Computed values

Q: What does DFT (r2SCAN) give for Co6RhPt [P4/mmm]?
A: The net moment is 1.66 μB per atom.

Q: What does DFT (r2SCAN) give for CoIr [R-3m]?
A: The net moment is 0.00 μB per atom.

Q: What does DFT (r2SCAN) give for VRhPd2 [Pmmn]?
A: The net moment is 0.00 μB per atom.

Task: estimate the r²SCAN+U result for Cu[B(OH)4]Cl [P4/n].
Answer: net moment 0.00 μB per atom

Task: estimate the DFT (r2SCAN) result for HfCrGa2 [Pnma].
Answer: net moment 0.00 μB per atom

Task: estimate the DFT (r2SCAN) result for RuP2O7 [P-1].
Answer: net moment 0.00 μB per atom

Q: What does r²SCAN+U give for MgFe2SbO6 [P1]?
A: The net moment is 0.10 μB per atom.

Task: estimate the r²SCAN+rVV10 result for NbNiSe5 [Cmcm].
Answer: net moment 0.00 μB per atom